* trigonal Y2CF2 (space group P-3m1), (11-20) surface, 5.4 Å thick film: WC electron affinity 1.95 eV
* Ba2InO3Br (space group P4/nmm), (100) surface, 10.6 Å film: N12-SX electron affinity 2.52 eV
* monoclinic CaNb2O6 (space group C2/m), (010) surface, 3.8 Å thick film: HSE06 hybrid DFT electron affinity 3.26 eV
* orthorhombic TlF3 (space group Pnma), (100) surface, 8.8 Å thick film: r2SCAN meta-GGA electron affinity 7.08 eV
* monoclinic InAl4As2Sb3 (space group Cm), (010) surface, 6.4 Å thick film: rMS-RPBEl electron affinity 4.74 eV
* tetragonal Na3GaI4 (space group I4/mmm), (100) surface, 16.0 Å thick film: HSE12 electron affinity 2.20 eV
* rhombohedral InNbO3 (space group R-3), two-dimensional structure, thickness of 4 layers: HSE12 electron affinity 3.02 eV
* tetragonal Mg3BN3 (space group P4/mmm), (110) surface, 6.5 Å thick film: SCAN+rVV10 electron affinity 3.09 eV
* rhombohedral CdHg2Zn2Se5 (space group R3m), (11-20) surface, 6.3 Å thick film: DFT (PBEsol) electron affinity 4.30 eV
* A-type Y2O3 (space group P-3m1), (10-11) surface, 22.1 Å film: r²SCAN+D3(BJ) electron affinity 1.05 eV; vs observed: Y2O3 (Ia-3): electron affinity = 1.84 eV
* trigonal MgCd3Se3Te (space group P3m1), (11-20) surface, 8.7 Å thick film: r2SCAN meta-GGA electron affinity 3.87 eV
* ScPS4, substitutional Pb on the Sc site (PbSc) in a sheet, 1 in every 6 substituted: HSE06 hybrid DFT electron affinity 6.19 eV
* FrYO2 (space group P63/mmc), (11-20) surface, 3.5 Å film: HISS electron affinity 1.08 eV
* trigonal SrCu2Se2 (space group P-3m1), (11-20) surface, 8.2 Å thick film: HISS+SOC electron affinity 2.35 eV
* orthorhombic Al2Se3 (space group Imm2), (110) surface, 18.1 Å thick film: HSE06 hybrid DFT electron affinity 3.82 eV
* WSTe, neutral W-on-Te antisite defect (WTe) in a sheet, supercell size: 48 atoms: HSE06 hybrid DFT (remark: doubtful) electron affinity 4.74 eV
* tetragonal PbSn2SSe2 (space group I4/mmm), (110) surface, 11.8 Å thick film: DFT (PBEsol) electron affinity 3.59 eV
* trigonal BaBi2O6 (space group P-31m), (10-11) surface, 7.4 Å thick film: HSE06 hybrid DFT electron affinity 4.74 eV
* monoclinic SrAsH (space group P21/m), (110) surface, 6.3 Å thick film: HISS electron affinity 2.06 eV
* triclinic InSe3 (space group P1), two-dimensional structure, 1L nanosheet: optB88-vdW (remark: doubtful) electron affinity 4.20 eV
* monoclinic Hf2ZrSnS8 (space group C2/m), two-dimensional structure, 1L nanosheet: BEEF-vdW electron affinity 5.76 eV
* orthorhombic Cd5STe4 (space group Imm2), (100) surface, 4.5 Å thick film: r2SCAN meta-GGA electron affinity 3.33 eV
* IrF4 (space group Fdd2), (010) surface, 14.3 Å film: r2SCAN meta-GGA electron affinity 7.17 eV
* orthorhombic In3Al2As4Sb (space group Imm2), (100) surface, 8.5 Å thick film: HLE16 electron affinity 4.68 eV